Q: What does DFT-LDA give for CuCo2Ge2 in Pmma (remark: doubtful: it includes the strain energy of another functional's geometry)?
A: The formation energy is -0.22 eV per atom.

Task: estimate the PET-OMat-S (machine-learned potential) result for SnGeSTe in No. 99.
Answer: formation energy -0.25 eV per atom